Simulation summary

Task: estimate the r²SCAN result for the (102) surface plane of Ir2ZnAl in P4/mmm.
Answer: surface energy 2.34 J/m2

Q: What does r²SCAN+rVV10 give for the (031) surface of Ni2Ir in Immm?
A: The surface energy is 2.55 J/m2.

Task: estimate the r²SCAN result for the (10-10) surface plane of Nb2Be17 in R-3m.
Answer: surface energy 2.75 J/m2

Q: What does r²SCAN give for the (010) surface plane of CuRhSnS4 in Imma?
A: The surface energy is 0.77 J/m2.